Computed values

HSE gives a nearest-neighbor B_C–Cl_C pair in 4H-SiC (4H polytype, charge +1, spin 1/2, on the hexagonal site of C and the quasi-cubic site of C, about Cs symmetry, nucleus: Cl with 4 Si at 2.24 to 2.49 Å, part of the defect, 2.49 Å from the atom with the most spin) (remark: the isotropic part lacks core polarization; in a test radical the isotropic part was over 25% off the all-electron value) a Fermi contact term for ³⁵Cl of 50.7 MHz and a b(³⁵Cl) (with A∥ = a + 2b) of 1.43 MHz.